Calculated properties

Within Boltzmann equation in the hybrid HSE06, NiTeO3 (nickel tellurite) (space group Pnma) (temperature: 300) is found to have a mean relative phonon linewidth at 300 K (HSE06) of 2.8 % and a relative coherence contribution to the lattice thermal conductivity at 300 K (HSE06) of 9.00 %.

Within Boltzmann equation in the hybrid HSE06, KCuHgSiTe4 (space group P31) (temperature: 300) is found to have a mean relative phonon linewidth at 300 K (HSE06) of 9.5 %.

Within Boltzmann equation in the hybrid HSE06, CuSiF6 (copper(II) hexafluorosilicate) (space group P-1) (temperature: 300) is found to have a mean relative phonon linewidth at 300 K (HSE06) of 2.9 % and a relative weight of the Wigner coherence term in κ_lat at 300 K (BTE with the HSE06 hybrid functional) of 7.84 %.

CuMnF6 (space group P-1) (temperature: 300) was studied in Boltzmann equation in the hybrid HSE06, where its mean relative phonon linewidth at 300 K (HSE06) equals 3.6 % and its relative weight of the Wigner coherence term in κ_lat at 300 K (BTE with the HSE06 hybrid functional) equals 10.21 %.